{"formula": "BiInMnZr3Hf3", "sg": "P3", "case": "2 + 2 superlattice", "xc": "revTPSS", "calculated bandgap [eV]": 0.00}
{"formula": "PdNiCo2Hf4", "sg": "Pmm2", "case": "2 + 2 superlattice", "xc": "r²SCAN", "crystallographic density Dx [g/cm^3]": 12.68, "⟨dNN⟩ [Å]": 2.617, "lattice parameter along the a axis [Å]": 3.226, "b [Å]": 4.148, "c-axis length [Å]": 19.51, "mean Ni–neighbor distance (9 nearest neighbors) [Å]": 2.655}